Simulation summary

B3LYP-D4/C-PCM gives the first reaction intermediate formed when the HF₂⁻ ion cleaves the Ta-O bond of TaO(OH)₂-OTaO(OH)₂ (a model cluster for Ta₂O₅) in aqueous solution (4 further explicit waters, etchant at 1 mol/L, a path on which the metal first binds the new group; at this point: with the bond whole and a new group other than water on the metal) a Ta-O distance (bond to the leaving group) of 1.939 Å, a Ta-F distance (new bond) of 1.990 Å and an angle between the new bond and the bond to the leaving group of 170 degrees.
r²SCAN gives an O atom (bonded to 3 Ga; 2.29 Å from the defect) at interstitial H (charge -1; as H on metal; nearest metals Ga at 1.6 Å, Ga at 2.8 Å, Ga at 2.9 Å, Ga at 3.0 Å and Ga at 3.2 Å) in amorphous Ga2O3 (remark: not checked against measurements; a learned potential made the glass; usually not the lowest form at this charge; without the cell's charged background, about 0.2 eV higher per unit of positive charge; with the core hole its sign may differ) an initial-state O 1s binding-energy shift (relative to its element's mean in the defect-free film) of -0.37 eV and an initial-state O 1s binding-energy shift (relative to the same atom without the defect) of -0.37 eV.
r²SCAN on HSE06 geometries predicts that the V(O)–Al(Zr) complex in m-ZrO₂ (charge +2, spin 1/2, on the O site with 3 Zr at a mean 2.09 Å, about C1 symmetry, nucleus: O with 1 Al at 1.85 Å and 2 Zr at 2.09 to 2.20 Å, 2.38 Å from the atom with the most spin) has a quadrupole coupling eQVzz/h of ¹⁷O of -2.67 MHz and a net spin on the atom (in its Voronoi cell) of 0.140 electrons.
r²SCAN gives an O atom (bonded to 2 In and 2 Zn; 2.60 Å from the defect) at an O vacancy with one H 2.7 Å away (charge -1; as H on metal; the missing O was bonded to 3 In and 1 Zn; the metals nearest to the vacant site are In at 1.5 Å, In at 2.1 Å, Zn at 2.2 Å, In at 2.4 Å and In at 3.7 Å) in indium zinc oxide (amorphous, 2 In per 1 Zn) (remark: not checked against measurements; a learned potential made the glass; it may ionize in a larger cell; metals trap two of the electrons, and in HSE06 such forms are almost never as stable as charge +1; without the cell's charged background, about 0.2 eV higher per unit of positive charge; with the core hole its sign may differ) an initial-state O 1s binding-energy shift (relative to its element's mean in the defect-free film) of 0.24 eV and an initial-state O 1s binding-energy shift (relative to the same atom without the defect) of -0.22 eV.
r²SCAN+rVV10 gives a ferroelectric o-phase (Pca21) ZrO₂ (111) layer between two grounded Ru (0001) contacts (6 cation planes thick, hcp Ru strained to fit the film, abrupt single-domain model, polarization counted from cubic fluorite, with 1/2 O removed for each outermost cation at its top interface, polarized toward the top interface) (remark: not checked against measurements; includes any change in the interface's reconstruction) an energy change from the stoichiometric interface (relative to O2 at 0 K, uncorrected) of 3.81 eV per O removed.
PBEsol ΔSCF on r²SCAN+rVV10 geometries predicts that a surface In atom (bonded to 4 O, and to 2 F of the adsorbate; 1.1 Å below the adsorbate-free surface's top heavy atom; one of 2 alike) beside reacted MoF6 (split into F5MoO (with O from the slab, on In) and F (on In)) on fluorinated bixbyite In2O3(111), with 3.4 bridging F per nm² (coverage 0.56 per nm²) (remark: its lab check passed, but had no case like this; other products may be lower) has a core-level In 3d5/2 binding-energy shift (relative to the substrate's own line) of 0.38 eV.
RPBE//r²SCAN+rVV10 gives the reaction O-H* + MoO2Cl2 → O-MoO2Cl* + HCl (first ligand exchange) on amorphous HfO₂ surface bearing 6.7 OH groups per nm² (slab model with a 1.19 nm² lateral cell) (remark: r2SCAN+rVV10 missed its lab check on barriers; one patch of a glass that a learned potential made; other bonds change too; the path ends above the lowest product, and the step's own rise may be far lower; the saddle may be that of another motion) an overall barrier (largest rise from any state to a later one, desorption included) of 0.20 eV.
r²SCAN+rVV10//rev-vdW-DF2 predicts that adsorbed AlH₂ on Al-terminated NiAl(100) (remark: the same calculation in rev-vdW-DF2 missed its lab check) has a formation energy (against Al(s) and H2(g)) of -1.07 eV.
PBEsol on rescaled r²SCAN geometries predicts that a free-standing 0.45 nm diameter [110] nanowire of ScAl (Pm-3m) (4 atoms per repeat, as Al2Sc2) (remark: this method missed its lab check on elements' work functions; counted from a Fermi level inside its gap) has a work function of 3.42 eV.
HSE06 gives a normal Si–Si bond carrying an added F atom close to the Si(001)/Si₄O₅N₂ interface (0.1 Å into the a-Si₄O₅N₂ from interface 2) (remark: one site in one model; a lower state of another sort isn't counted; not checked against measurements) a binding energy (positive if bound) relative to interstitial F 5.3 Å into the Si (Fermi level at the VBM of Si) of 0.67 eV.
HSE06 (partly with r²SCAN force constants) + T-matrix and Boltzmann transport predicts that interstitial B in zinc-blende GaP (F-43m) (charge +1, no free-carrier scattering, 1e20 defects/cm³) (remark: the same calculation in r2SCAN missed its lab check on dopants that give free carriers; the defect's scattering is probably a little low; from a small supercell, whose images affect the defect strongly) has a lattice thermal conductivity at 300 K (with only the defect's force-constant change, as if it had no mass) of 30.3 W/(m K).
PBEsol gives the band of the bend of NH bonded to two Si (the 2nd highest in wavenumber of 3 such; 2 modes per cell) at the reacting site after the step N-H* + Si(nPr)Cl3 → N-Si(nPr)Cl2* + HCl on β-Si3N4(0001) with 6.0 NH2 and 6.0 NH per nm² (1.5 nm² cell) (remark: such values missed their lab check in r2SCAN+rVV10; the product may have lower forms) a harmonic wavenumber (intensity-weighted mean) of 1161 cm-1.
HISS predicts that substitutional N_Si near the interface of Si₃N₄ with an Si(001) substrate (9.0 Å on the silicon side of interface no. 2) (remark: one site in one model; shallow levels aren't counted) has a stable charge with the Fermi level at the VBM of Si of 1 e and a stable charge with the Fermi level at the CBM of Si of -1 e.
HSE06 gives N on O's site next to Y on Zr's site in ZrSiO4 (I41/amd) (in its lowest form at each charge) (remark: the supercell may bias an open shell's anisotropy; not checked against measurements) a slope of the formation energy with tensile biaxial strain in the (001) plane (charge 0) of -199 meV/%, a slope of the formation energy with tensile strain under uniaxial stress along [100] (charge 0, minimum over orientations) of -130 meV/% and a slope of the formation energy with tensile strain under uniaxial stress along [100] (charge 0, maximum over orientations) of -60 meV/%.
optB88-vdW on rev-vdW-DF2 geometries predicts that an ordered monolayer of the alkyne C14H26 (R-C≡CH → RCC* + ½ H2, R = dodecyl) on bare Au(111) (3.92 molecules per nm², 2 per cell) (remark: this kind of calculation missed its lab check; such changes were mostly too negative; noisy by about 0.05 eV; without the herringbone reconstruction) has a change in work function on coating of -1.91 eV.
PBEsol ΔSCF on HSE06 geometries gives an O atom (bonded to 1 H at 0.98 Å and 2 Al at 1.86 to 1.93 Å; bonded to the added H; 2.3 Å into the amorphous Al2O3 from the interface) at an O vacancy with added 2 H (charge +2; 1.0 Å into the amorphous Al2O3 from the interface) in a stack of Al2O3 on Si(001) (remark: atoms' shifts narrowly missed their lab check; one small model of the interface; includes a wider rearrangement of the stack; the passivant doesn't stay bonded at the defect) a core-level O 1s binding-energy shift (relative to the same atom without the defect) of 2.31 eV, an initial-state part of the O 1s shift (relative to the same atom without the defect) of 2.07 eV and a final-state (screening) part of the O 1s shift (relative to the same atom without the defect) of 0.24 eV.